DFT (r2SCAN) predicts that ordered W0.75Mo0.25O3 (I4mm) has a median of the optical transition energies of 4.835 eV.